First-principles data

A two-dimensional crystal of HfS<sub>2</sub>Cl<sub>2</sub> (C2/m, No. 12) (N = 2 layers) was studied in vdW-DF3-opt2, where its ionization energy equals 6.23 eV. The (010) surface of Al3PAs2 (Imm2) (11.9 Å film) was studied in WC, where its ionization energy equals 5.32 eV. Within LDA, an I substitutional on Se (ISe) in a sheet of Ga<sub>2</sub>SeS (substituted fraction x = 1/8) (remark: doubtful) is found to have an ionization energy of 4.40 eV. a cesium nonachlorodibismuthate(10-11) slab (P321, No. 150) (10.8 Å slab) was studied in PBEsol, where its ionization energy equals 6.34 eV. an Al<sub>3</sub>PAsSb(110) slab (C222<sub>1</sub>, No. 20) (11.0 Å slab) was studied in HSEsol, where its ionization energy equals 4.52 eV. Within r²SCAN+rVV10, a LaCN<sub>2</sub>F(110) slab (P2<sub>1</sub>/m, No. 11) (9.4 Å slab) is found to have an ionization energy of 5.46 eV. a MgZn<sub>3</sub>S<sub>3</sub>Se(11-20) slab (P3m1, No. 156) (7.8 Å slab) was studied in HSE06, where its ionization energy equals 6.70 eV. a Ga<sub>3</sub>N<sub>2</sub>P(010) slab (Cmc2<sub>1</sub>, No. 36) (8.8 Å slab) was studied in HISS, where its ionization energy equals 6.28 eV.